DFT results

| formula | system | method | remark | result |
|---|---|---|---|---|
| α-cristobalite SiO2(101) with 4.9 single silanols per nm² | reaction O-H* + AlMe3 → O-AlMe2* + CH4 (first ligand exchange), 1.63 nm² cell | r2SCAN+rVV10 | - | Bader partial charge of the reacting oxygen atom at the transition state -1.57 e; Bader partial charge of the reacting hydrogen atom at the transition state 0.54 e; Bader partial charge of the reacting aluminum atom at the transition state 2.43 e; Bader partial charge of the reacting carbon atom at the transition state -0.68 e |
| non-crystalline Al$_{2}$O$_{3}$ with 7.2 surface OH groups per square nanometer | reaction Mo(CO)6 → Mo(CO)5* + CO at a full inhibitor layer of 1,2,4-triazole (bound by triazole + OH* → C2H2N3* + H2O; 2.7 per nm²), less one molecule per cell,, slab cell with a surface area of 1.11 nm² | r2SCAN+rVV10 | one patch of a glass that a learned potential made; the slab has a lower form | atoms-in-molecules (AIM) charge of the reacting O atom at the transition state -1.39 e; atoms-in-molecules (AIM) charge of the reacting Mo atom at the transition state 1.47 e; atoms-in-molecules (AIM) charge of the reacting C atom at the transition state 1.07 e |
| non-crystalline HfO$_{2}$ with 6.7 surface OH groups per square nanometer | reaction O-H* + HfCl4 → O-HfCl3* + HCl at a full inhibitor layer of butylphosphonic acid (bound by BuPO3H2 + OH* → PC4H10O3* + H2O; 3.3 per nm²), less one molecule per cell,, slab cell with a surface area of 1.19 nm² | r2SCAN+rVV10 | an unconfirmed saddle; one patch of a glass that a learned potential made | atoms-in-molecules (AIM) charge of the reacting O atom at the transition state -1.30 e; atoms-in-molecules (AIM) charge of the reacting H atom at the transition state 0.37 e; atoms-in-molecules (AIM) charge of the reacting Hf atom at the transition state 2.64 e; atoms-in-molecules (AIM) charge of the reacting Cl atom at the transition state -0.38 e |